wurtzite GaN with 16.7% In on the cation sublattice, stress-free, one quasi-random Ga40In8N48 cell, uniform polarization reversal through the layered hexagonal structure by r2SCAN+rVV10 → mean anion displacement between the two polarization states, relative to the cations 1.291 angstrom, effective anion charge averaged over the switching path -2.97 e
3C-silicon carbide, Cd substitutional on C, charge +4, no free-carrier scattering, 1e20 defects/cm³ by PBEsol (partly with r2SCAN force constants) + T-matrix and Boltzmann transport (remark: the same calculation in r2SCAN missed its lab check on dopants that give free carriers; the defect's scattering is probably a little low; from a small supercell, whose images affect the defect strongly) → lattice thermal conductivity at room temperature with a boundary scattering length of 20 nm 27.4 W m-1 K-1, lattice thermal conductivity at room temperature with a boundary scattering length of 100 nm 59.1 W m-1 K-1, lattice thermal conductivity at room temperature with a boundary scattering length of 1000 nm 104 W m-1 K-1
AlH(CH3)2 + RhCl(CO)2 → AlH(CH3)2Cl + Rh(CO)2 reaction with all species adsorbed on Al/Rh-terminated RhAl(110) by harmonic transition-state theory on rev-vdW-DF2 (remark: this method missed its lab check on barriers; a bond is so stretched that an adsorbate may be little more than its pieces; the barrier may be far too high, as the path may not begin at the reactant's lowest pose) → log10 of the forward rate constant in s⁻¹ at 200 °C, per site at unit coverages 9.0, log10 of the forward rate constant in s⁻¹ at 300 °C, per site at unit coverages 9.7, log10 of the forward rate constant in s⁻¹ at 400 °C, per site at unit coverages 10.3, log10(k_rev/s⁻¹) at 300 °C, per site at unit coverages 3.6
ligand exchange [Cd(H2O)7]²⁺ + SO4²⁻ ⇄ [Cd(SO4)(H2O)5]⁰ + 2 H2O in aqueous medium, ligand, in any protonation state: sulfate by ωB97M-V/SMD//B3LYP-D4 with no outer waters (remark: this method missed its lab check; the method's mean absolute error on like measurements is 8.1 log units) → common logarithm of the equilibrium binding constant at 25 °C 10.2, standard Gibbs free energy of reaction at 25 °C -58.5 kJ/mol
amorphous In-Ga-Zn-O (In:Ga:Zn = 1:3:2), Ga atom (bonded to 5 O; 3.58 Å from the defect) at an O vacancy (charge 0; the missing O was bonded to 1 Ga and 3 Zn; nearest metals Zn at 1.4 Å, Ga at 1.6 Å, Zn at 2.0 Å, Zn at 2.0 Å and Ga at 3.1 Å) by r2SCAN meta-GGA (remark: such values missed their lab check; a learned potential made the glass) → ⁷¹Ga quadrupole coupling C_Q (eQV_zz/h) 24.7 MHz, asymmetry ηQ of the quadrupole coupling tensor 0.26
polar orthorhombic Hf0.5Zr0.5O2 (space group 29) with cation-site Lu at 12.5% and compensating O vacancies on 3.12% of the O sublattice, stress-free, one quasi-random Hf14Zr14Lu4O62 cell by r2SCAN+rVV10 → volumetric mass density 8.358 g/cc, effective polar phonon frequency ω_eff 286 cm^-1
MgAuGa (No. 189), r2SCAN structure by GGA-PBEsol → Sharvin conductance per unit area through the (0001) plane 0.541 ×10¹⁵ S/m², Sharvin conductance per unit area through the (10-10) plane 0.482 ×10¹⁵ S/m², Sharvin conductance per unit area through the (11-20) plane 0.484 ×10¹⁵ S/m², Sharvin conductance per unit area through the (10-11) plane 0.567 ×10¹⁵ S/m²
β-Si3N4 (P63/m), Ti on Si's site next to interstitial H, charge -2, spin 1/2, about Cs symmetry, nucleus: H with 2 Si at 1.75 Å and 1 Ti at 1.78 Å, part of the defect, 1.78 Å from the atom with the most spin by r2SCAN on HSE06 geometries → A_iso(¹H) -15.8 MHz, electron–nuclear dipolar coupling A_dip of ¹H (A∥ = A_iso + 2A_dip) 10.5 MHz, N↑ − N↓ in the atom's Voronoi cell 0.013 electrons